Calculated properties

NbWMo2 in P2/m, #10, biaxially strained by +2% in the (001) plane, cell otherwise fixed by GGA-PBE => density of states within about 0.2 eV of the Fermi energy 0.483 states/eV per atom, average band velocity magnitude at E_F 6.865 10⁵ m/s, E(ε) − E(0) 21.77 meV per atom, mean in-plane stress (negative in compression) 10.12 GPa
Au2CdSnO4 in P4mm, #99 by rVV10 => density of states within about 0.2 eV of the Fermi energy 0.247 states/eV per atom
Li3Al2Bi2 in C2/m, on the lattice of Li3In2Bi2 by GGA-PBEsol => density of states within about 0.2 eV of the Fermi energy 0.297 states/eV per atom
B2 PdCu by WC (remark: doubtful) => density of states within about 0.2 eV of the Fermi energy 0.681 states/eV per atom
ReSSe in P-3m1, #164, (0001)-plane biaxial strain: +1% by r²SCAN+D3(BJ) => density of states within about 0.2 eV of the Fermi energy 0.839 states/eV per atom, E(ε) − E(0) 1.497 meV per atom, mean in-plane stress (negative in compression) 0.797 GPa
FeSi-type manganese silicide, (001)-plane biaxial strain: +0.5% by GGA-PBE => density of states within about 0.2 eV of the Fermi energy 0.606 states/eV per atom, spin polarisation of the electronic states near the Fermi level -55.51 %, maximum spin magnetic moment on a single atom 1.029 Bohr magnetons, E(ε) − E(0) 0.665 meV per atom, mean in-plane stress (negative in compression) 2.159 GPa; vs expt.: unstrained MnSi (B20, P213): ordered moment = 0.4 μB (for Mn, approximate, low-temperature helical phase)
Re3Mn3In2C2 in P-4m2, #115 by WC (remark: not the ground state) => density of states within about 0.2 eV of the Fermi energy 0.793 states/eV per atom, spin polarisation of the electronic states near the Fermi level -13.82 %, maximum spin magnetic moment on a single atom 2.188 Bohr magnetons
MnCoNiGe in F-43m, #216 by r²SCAN => density of states within about 0.2 eV of the Fermi energy 0.261 states/eV per atom, average band velocity magnitude at E_F 6.327 10⁵ m/s, spin polarisation of the electronic states near the Fermi level 27.22 %, maximum spin magnetic moment on a single atom 3.726 Bohr magnetons
Ag5InSnSb in Pmm2, +1.5% biaxial strain in the (001) plane by GGA-PBEsol => density of states within about 0.2 eV of the Fermi energy 0.292 states/eV per atom, E(ε) − E(0) 0.820 meV per atom, mean in-plane stress (negative in compression) 1.179 GPa
PdNi3GeSi3 in Pm, at 4 GPa by GGA-PBEsol => density of states within about 0.2 eV of the Fermi energy 0.324 states/eV per atom
FeIr2Ni in P4/mmm, #123 by DFT-LDA (remark: not the ground state) => density of states within about 0.2 eV of the Fermi energy 1.312 states/eV per atom, average band velocity magnitude at E_F 3.018 10⁵ m/s, spin polarisation of the electronic states near the Fermi level 11.56 %, maximum spin magnetic moment on a single atom 2.509 Bohr magnetons
Hf2TiTaSi4 in Pmmm, #47, pressurized to 12 GPa by SCAN => density of states within about 0.2 eV of the Fermi energy 0.436 states/eV per atom